When ion-pair production in the gas phase (e + AlOBr → AlBr⁺ + O⁻ + e) is calculated with B2GP-PLYP-D3(BJ)//ωB97X-D3(BJ) (remark: not checked against measurements), the thermochemical onset at 0 K is 11.98 eV.

We ran B2GP-PLYP-D3(BJ)//ωB97X-D3(BJ) on the gas-phase dissociative ionization e⁻ + ZrEtCl3 → ZrCl3⁺ + C2H5 + 2 e⁻ (remark: not checked against measurements) and found that its thermochemical onset at 0 K is 10.68 eV.